DFT results

When MgNiO2 (No. 166) (-1.2% equibiaxial strain in (0001)) is calculated with MACE-MPA-0 (machine-learned potential), the volume is 9.5 Å³/atom. We ran DFT-PBEsol on Pb6TeS2Se3 (No. 8) and found that its volume is 29.3 Å³/atom.